Crystal; System; Theory; Remark; avg. reaction energy, zero to current coverage [eV]; Mean energy change of the reaction on going from 8.1 nm⁻² to this coverage [eV]
GaN (10-10) surface, bare before adsorption, with 12.2 × 10¹⁴ H atoms/cm² adsorbed; reaction 1/2 H2(g) → H(surface), 0.99 nm² cell; RPBE//r2SCAN+rVV10; not checked against measurements; -0.76; -0.70